Simulation summary

When trigonal V₅TaC₄Si₂ in P3̄m1, no. 164 is calculated with LAK, the density of states within about 0.4 eV of the Fermi level is 0.602 states/eV per atom.
When tetragonal AlGaIn₂P₄ in I4̄, no. 82 ((100) in-plane biaxial strain of -1%) is calculated with PET-MAD-S 1.6 (machine-learned potential), the energy relative to the unstrained cell is 1.307 meV/atom and the mean in-plane stress, positive in tension is -0.984 GPa.
When tetragonal Cu₅IrFe₂ in I4/mmm, no. 139 (pressurized to 8 GPa) is calculated with DFT-PBE, the volume is 11.9 Å³ per atom.
We ran SevenNet-0+D3(BJ) (machine-learned potential) on orthorhombic TaLuLa₂O₇ in Cmmm, no. 65 (remark: without LO-TO splitting) and found that its highest zone-center phonon is 716 cm⁻¹.
We ran MS2 on tetragonal TiHfCN in P4/mmm, no. 123 (keeping the HfZrCN lattice) and found that its density of states within about 0.2 eV of the Fermi level is 0.308 states/eV per atom and its mean Fermi velocity is 6.565 10⁵ m/s.
We ran PBE+U on ScCu2InO4 in C2/m (+3.6% biaxial strain in the (100) plane) and found that its energy relative to the unstrained cell is 19.69 meV/atom and its mean in-plane stress, positive in tension is 6.022 GPa.
When trigonal Ge₂Sc₂Te₅ in P3̄m1, no. 164 (uniaxial [0001] strain of -0.75%) is calculated with B3LYP, the computed smallest direct gap is 1.504 eV.
We ran HSE06@PBE on Ge3SiO8 in P2 and found that its computed smallest direct gap is 3.845 eV.
When hexagonal Al₃PdNiNd in P6₃/mmc, no. 194 is calculated with DFT-PBE, the largest spin moment on one atom is 3.195 μB.
We ran DFT-r2SCAN on orthorhombic Ti₂ZrTaSi₈ in Amm2, no. 38 and found that its volume is 14.9 Å³ per atom.
When TaVO5 in P21/m (+1.2% shear strain between [100] and [010]) is calculated with optB88-vdW (remark: doubtful: the cell may not be fully relaxed), the hole mass (harmonic mean over directions) is 2.645 m_e.
When monoclinic Mg₂GeO₂S₂ in Cm, no. 8 is calculated with DFT-PBEsol, the electron effective mass is 0.29 electron masses.